dissociation of adsorbed Ir(hfac)(CO)2 into adsorbed Ir(CF3C(O)CC(CF3)O)(CO)2 and adsorbed H on Ir(111) carrying 15.5 preadsorbed Zn atoms per nm², 1.61 nm² cell, hfac: hexafluoroacetylacetonate; rev-vdW-DF2 (remark: this method missed its lab check on clean surfaces' barriers; it binds differently on the clean surface); ΔEa,app (covered − clean), with gas-phase reference states 2.95 eV
single adsorbed nickel atom on (111)-oriented platinum strained 1.5% in biaxial tension; transition-state theory on PBEsol (remark: not checked against measurements); rate constant k_hop(25 °C) per path, easiest direction 1.6e+08 s⁻¹; rate constant k_hop(100 °C) per path, easiest direction 1.2e+09 s⁻¹; rate constant k_hop(250 °C) per path, easiest direction 1.2e+10 s⁻¹; rate constant k_hop(400 °C) per path, easiest direction 4.2e+10 s⁻¹
a-HfO2/a-Al2O3 stack, O atom (bonded to 3 Hf at 2.04 to 2.26 Å; 4.1 Å from the defect's centre; 4.2 Å into the amorphous HfO2 from the interface) at an O vacancy (charge +2; 0.5 Å into the amorphous HfO2 from the interface) in a stack; HSE06 ΔSCF (remark: atoms' shifts narrowly missed their lab check; one small model of the interface; includes a wider rearrangement of the stack; atoms move off their sites); O 1s chemical shift from the average binding energy in the bulk-like region of the amorphous HfO2 in the absence of the defect 0.64 eV
Si3≡C• + NH2 near the polar-face SiO2/4H-SiC interface, 1.0 Å into the 4H-SiC from interface 2, the C face, (000-1), of 4H-SiC against SiO2; HSE06 hybrid DFT (remark: one site in one model; the defect moves or rebonds away from this site; its depth differs with its charge); net spin moment of the cell at charge +2 0.00 μ_B
one magnesium atom incorporated on the titanium sublattice of Ti5Si3 at 0.2 Å below the Si/Ti-terminated (0001) face; rev-vdW-DF2 (remark: this method missed its lab check on pure metals); substitution energy of Mg for Ti relative to bulk Mg and bulk Ti 0.22 eV; segregation energy E_seg with respect to the same type of site at a depth of 5.1 Å (negative if this site is favoured) -1.13 eV
Fe on Ga's site with added H near the interface of SiO2 on the polar faces of GaN, 3.2 Å into the GaN from interface 1, the Ga face, (0001), of GaN against SiO2; HSE06 hybrid DFT (remark: one site in one model; its depth differs with its charge; this method missed its lab check); isotropic hyperfine coupling constant A_iso of the 57Fe nucleus with the most spin density, charge state -1 -29.0 MHz
monoclinic hafnium oxide, substitutional Mg impurity at the Hf site complexed with a substitutional Nb impurity at the Hf site (Mg_Hf–Nb_Hf), charge -1, atom: Nb with 7 O at 1.87 to 2.27 Å, part of the defect; PBEsol ΔSCF on r²SCAN geometries (remark: such values missed their lab check, which had only other elements); Nb 3d BE shift referenced to the niobium-on-hafnium defect with charge +1 -0.59 eV
alpha-Al2O3 (R-3c), C on O's site next to Si on Al's site, charge 0, spin 1/2, about C1 symmetry, nucleus: O with 3 Al at 1.88 to 1.98 Å and 1 Si at 1.92 Å, 2.66 Å from the atom with the most spin; HSE06 hybrid DFT; smallest-magnitude principal value of the ¹⁷O hyperfine tensor -6.67 MHz; intermediate-magnitude principal value of the ¹⁷O hyperfine tensor -6.77 MHz; ¹⁷O principal hyperfine coupling constant (largest in magnitude) -18.6 MHz; core correction A1c to the ¹⁷O Fermi-contact hyperfine coupling 2.83 MHz